Q: What does r²SCAN+D3(BJ) give for C3H6N8O (P21/c)?
A: The lowest optical phonon at the zone centre (negative if imaginary) is 52.31 cm⁻¹.

Task: estimate the MACE-MPA-0 (machine-learned potential) result for NbMo6 (#166).
Answer: bulk modulus 308 GPa